| formula | space group | case | functional | remark | result |
|---|---|---|---|---|---|
| GaN | #186 | ordered substitutional alloy with Sc occupying 1/2 of the Ga sites, wurtzite, charge-neutral GaScN2 supercell, space group P3m1, Sc occupying entire (0001) planes, uniaxial tension along [0001], other stress components relaxed | r2SCAN | - | lateral strain in the [2-1-10] direction at 1% elongation -0.3 %; lateral strain in the [2-1-10] direction at 2.5% elongation -0.7 %; lateral strain in the [2-1-10] direction at 5% elongation -1.4 %; lateral strain in the [2-1-10] direction at 7.5% elongation -2.0 %; lateral strain in the [2-1-10] direction at 10% elongation -2.4 %; lateral strain in the [2-1-10] direction at 12.5% elongation -2.8 % |
| WSi2 | #139 | C11b, tension ∥ [100], all other σij = 0 | r2SCAN | past the first instability in r2SCAN | lateral strain in the [010] direction at 15% elongation -3.5 %; lateral strain in the [010] direction at 15.7% elongation -3.9 %; lateral strain in the [010] direction at 16.2% elongation -4.2 %; lateral strain in the [010] direction at 16.9% elongation -4.6 %; lateral strain in the [010] direction at 17.5% elongation -5.3 % |
| Ru | #194 | under uniaxial compression along [10-10], all other stress components relaxed | r2SCAN | - | transverse strain ε⊥ orthogonal to [-12-10] and the load under an applied compressive strain of 0.8% 0.2 %; transverse strain ε⊥ orthogonal to [-12-10] and the load under an applied compressive strain of 2% 0.4 %; transverse strain ε⊥ orthogonal to [-12-10] and the load under an applied compressive strain of 4% 0.8 %; transverse strain ε⊥ orthogonal to [-12-10] and the load under an applied compressive strain of 6% 1.1 %; transverse strain ε⊥ orthogonal to [-12-10] and the load under an applied compressive strain of 8% 1.4 %; transverse strain ε⊥ orthogonal to [-12-10] and the load under an applied compressive strain of 10% 1.6 % |
| Ta | #229 | tensile axis ∥ [211], all other σij = 0 | r2SCAN | - | lateral strain in the [01-1] direction at 1% elongation -0.4 %; lateral strain in the [01-1] direction at 2.5% elongation -1.0 %; lateral strain in the [01-1] direction at 5% elongation -1.9 %; lateral strain in the [01-1] direction at 7.5% elongation -2.7 %; lateral strain in the [01-1] direction at 8.8% elongation -3.5 %; lateral strain in the [01-1] direction at 10% elongation -4.3 % |
| AlN | #186 | wurtzite-type, stretched along [10-10] with transverse and shear stresses relaxed to zero | r2SCAN | - | lateral strain in the [-12-10] direction at 15% elongation -1.7 %; lateral strain in the [-12-10] direction at 15.6% elongation -1.4 % |
| Cu | #225 | relaxed [100] tensile loading at a fixed hydrostatic pressure of 4 GPa, with the pressurized crystal as the stress and strain reference | r2SCAN | past the first instability in r2SCAN | lateral strain in the [010] direction at 10% elongation -3.3 %; lateral strain in the [010] direction at 12.5% elongation -3.9 %; lateral strain in the [010] direction at 15% elongation -4.3 %; lateral strain in the [010] direction at 17.5% elongation -4.8 %; lateral strain in the [010] direction at 20% elongation -5.1 %; lateral strain in the [010] direction at 22.5% elongation -5.4 % |
| BAs | #216 | tensile axis ∥ [111], all other σij = 0 | r2SCAN | - | lateral strain in the [1-10] direction at 1% elongation -0.1 %; lateral strain in the [1-10] direction at 2.5% elongation -0.2 %; lateral strain in the [1-10] direction at 5% elongation -0.4 %; lateral strain in the [1-10] direction at 7.5% elongation -0.5 %; lateral strain in the [1-10] direction at 10% elongation -0.6 %; lateral strain in the [1-10] direction at 12.5% elongation -0.6 % |
| Si3N4 | #176 | β-Si3N4 type, under purely uniaxial compressive stress along [2-1-10] | r2SCAN | the structure may change to another form before the highest stress; past the peak, where the crystal may have given way | transverse strain ε⊥ orthogonal to [0001] and the load under an applied compressive strain of 26% -7.0 % |
| Al | #225 | relaxed [100] tensile loading at a fixed hydrostatic pressure of 8 GPa, with the pressurized crystal as the stress and strain reference | r2SCAN | past the first instability in r2SCAN | lateral strain in the [010] direction at 32.5% elongation -4.9 %; lateral strain in the [010] direction at 35% elongation -5.1 %; lateral strain in the [010] direction at 37.5% elongation -5.3 %; lateral strain in the [010] direction at 40% elongation -5.4 %; lateral strain in the [010] direction at 42.5% elongation -5.6 % |
| SiC | P63mc | 4H polytype, in compression along [0001], other stresses relaxed | r2SCAN | - | [2-1-10] lateral strain at a longitudinal compressive strain of 21.5% 4.9 %; [2-1-10] lateral strain at a longitudinal compressive strain of 22% 5.1 % |
| RuSi | #221 | tensile axis ∥ [110], all other σij = 0 | r2SCAN | past the first instability in r2SCAN | lateral strain in the [001] direction at 22.5% elongation -1.0 %; lateral strain in the [001] direction at 25% elongation -1.0 %; lateral strain in the [001] direction at 27.5% elongation -1.1 %; lateral strain in the [001] direction at 30% elongation -1.0 % |
| BN | #194 | layered hexagonal structure, in tension along [0001], other stresses relaxed | r2SCAN+rVV10 | - | lateral strain in the [2-1-10] direction at 15% elongation 0.0 %; lateral strain in the [2-1-10] direction at 17.5% elongation 0.0 %; lateral strain in the [2-1-10] direction at 20% elongation 0.0 % |